Formula & Space group & System & Theory & Remark & Highest optical phonon frequency at Γ [1/cm] \\
\hline
AuCuZnAl & P4mm & - & PBEsol & without LO-TO splitting & 300 \\
MgSnTe₂ (magnesium tin telluride) & R-3m, #166 & at 0.5 GPa & PET-OMAD-S (machine-learned potential) & without LO-TO splitting & 245 \\